DFT results

HISS predicts that the (010) surface of monoclinic Ge₆SiC (#8) (thickness t = 3.8 Å) has a theoretical band gap of 1.22 eV. HSEsol gives the (010) surface of monoclinic FrAsH (#12) (thickness t = 8.6 Å) a theoretical band gap of 0.23 eV. HSEsol gives the (010) surface of Ag2In5Sn (Cm) (6.4 Å film) a theoretical band gap of 0.00 eV. WC gives triclinic CuAuB₂S₄ (#1) a theoretical band gap of 0.98 eV. HSE06+D3 gives monoclinic Te₂BiAsCl₂ (#8) a theoretical band gap of 1.51 eV. HISS gives a (010) film of Ba4Ag2N (about 12 Å thick (on the ordered crystal's own axes), with Pb for the outermost Ba) a theoretical band gap of 0.00 eV. r2SCAN gives the (110) surface of orthorhombic BaSrMgAs₂ (#36) (thickness t = 13.1 Å) a theoretical band gap of 1.18 eV. As measured, CoB (Pnma) has a band gap of 0 eV (a metal, no gap). MVS gives orthorhombic CoB (#62) a theoretical band gap of 0.00 eV. HISS predicts that the (11-20) surface of Li2YO6I (R-3) (10.3 Å film) has a theoretical band gap of 3.92 eV. MGGAC predicts that the (100) surface of orthorhombic Sc₅AsSe₄ (#71) (thickness t = 7.6 Å) has a theoretical band gap of 0.00 eV. r²SCAN+SOC predicts that the (100) surface of tetragonal Y₂Sc₂Ge₂N (#139) (thickness t = 10.6 Å) has a theoretical band gap of 0.00 eV. LDA gives orthorhombic AuCu₂SbS₄ (#42) a theoretical band gap of 0.00 eV. B1WC predicts that triclinic Li₄Tl₂Al₂Se₃S₅ (#1) has a theoretical band gap of 2.74 eV. HSE06 predicts that tetragonal RbCuFCl₂ (#140) has a theoretical band gap of 0.00 eV. r2SCAN predicts that Ba3In2O5Se (P4/mmm) has a theoretical band gap of 0.91 eV. In the lab, bulk SrNi2P2 (phase not stated) shows a band gap of 0 eV (a metal, no gap). HISS predicts that the (100) surface of SrNi2P2 (I4/mmm) (15.6 Å film) has a theoretical band gap of 0.00 eV.